Calculated properties

* Sr2Cu2ZnO2S2 in No. 139: r2SCAN + spin-orbit coupling undoped Seebeck coefficient (a, 600 K) -289 μV/K, undoped Seebeck coefficient (c, 600 K) -1161 μV/K